Task: estimate the r²SCAN+rVV10 result for NaInNpS4 in Imma.
Answer: magnetic moment 0.00 Bohr magnetons per atom